Simulation summary

Ca2ZrPd9 in P4/mmm
functional: DFT (r2SCAN)
mean Bader basin volume (Ca): 11.4 Å³
mean Bader basin volume (Zr): 12.4 Å³
mean Bader basin volume (Pd): 18.4 Å³

Cs6HI3Cl2 in C2/m
functional: r2SCAN+rVV10
mean Bader basin volume (Cs): 41.8 Å³
mean Bader basin volume (H): 25.3 Å³
mean Bader basin volume (I): 61.9 Å³
mean Bader basin volume (Cl): 40.2 Å³

tetragonal Sr₂CuO₂Se in #123
functional: DFT (r2SCAN)
mean Bader basin volume (Sr): 17.2 Å³
mean Bader basin volume (Cu): 11.0 Å³
mean Bader basin volume (O): 12.6 Å³
mean Bader basin volume (Se): 35.9 Å³

PtCu3 in Pm-3m
functional: DFT (r2SCAN)
mean Bader basin volume (Pt): 17.7 Å³
mean Bader basin volume (Cu): 10.8 Å³

monoclinic intermetallic Co₂Ni₃ in #12
functional: DFT (r2SCAN)
mean Bader basin volume (Co): 10.6 Å³
mean Bader basin volume (Ni): 10.9 Å³

CaPd4Al6 in P-6m2
functional: DFT (r2SCAN)
mean Bader basin volume (Ca): 13.9 Å³
mean Bader basin volume (Pd): 29.1 Å³
mean Bader basin volume (Al): 9.0 Å³

Na3Ca2PuO6 in C2/m
functional: r2SCAN+U
mean Bader basin volume (Na): 8.5 Å³
mean Bader basin volume (Ca): 11.6 Å³
mean Bader basin volume (Pu): 14.8 Å³
mean Bader basin volume (O): 16.7 Å³

monoclinic barium bismuth antimonide Ba₅Bi₅Sb₂ in #12
functional: r2SCAN+rVV10
mean Bader basin volume (Ba): 31.1 Å³
mean Bader basin volume (Bi): 47.7 Å³
mean Bader basin volume (Sb): 40.0 Å³

monoclinic intermetallic RbAu₂Tl₂ in #12
functional: DFT (r2SCAN)
mean Bader basin volume (Rb): 28.0 Å³
mean Bader basin volume (Au): 28.5 Å³
mean Bader basin volume (Tl): 32.1 Å³

rhombohedral lithium copper manganese oxide Li₄Cu₃MnO₈ in #166
functional: r2SCAN+U
mean Bader basin volume (Li): 2.9 Å³
mean Bader basin volume (Cu): 7.9 Å³
mean Bader basin volume (Mn): 6.5 Å³
mean Bader basin volume (O): 12.0 Å³

Ca3LaB24 in Cmmm
functional: DFT (r2SCAN)
mean Bader basin volume (Ca): 13.1 Å³
mean Bader basin volume (La): 19.5 Å³
mean Bader basin volume (B): 9.4 Å³

rhombohedral cobalt platinum germanide CoPtGe₄ in #166
functional: DFT (r2SCAN)
mean Bader basin volume (Co): 12.6 Å³
mean Bader basin volume (Pt): 21.3 Å³
mean Bader basin volume (Ge): 16.0 Å³